Computed values

1. the transition state for diffusion of F into the Rh(111) surface, 1.8 F atoms/nm², between its most stable site on the surface and that 2.15 to 4.3 Å deep: rev-vdW-DF2 (remark: the saddle leads to a state with a displaced host atom) largest shift in a host atom's position 0.94 Å, host deformation energy 3.90 eV